{"formula": "HfInNiPt (110) surface", "sg": "F-43m", "case": "6.8 Å thick film", "xc": "HSE", "E_vac − E_F [eV]": 4.15}
{"formula": "PtRu6Ta5 (001) surface", "sg": "Immm", "case": "12.7 Å thick film", "xc": "GGA-PBEsol", "E_vac − E_F [eV]": 4.78}